Al4PtRu2 (R-3m, no. 166) / optB86b-vdW / theoretical bandgap: 0.00 eV
Sn2Ba3O7 (Cmmm, no. 65), -2.4% biaxial strain in the (100) plane / rigid-ion Morse (force field) (remark: doubtful: it relaxed to a cell whose proportions differ from the given one's by over 8%) / volume per atom: 14.6 Å3/atom
AlFe2Ge (Pmmm, no. 47), P4/mmm order with 33% unlike pairs / PET-OMat-S (machine-learned potential) / energy relative to the P4/mmm ordering with 67% unlike pairs: 4.522 meV atom⁻¹
ordered WTe1.75S0.25 (Pm, no. 6), +1.5% biaxial strain in the (001) plane / optB88-vdW / electronic DOS in a window of about ±0.4 eV centered on the Fermi energy: 0.297 states/eV per atom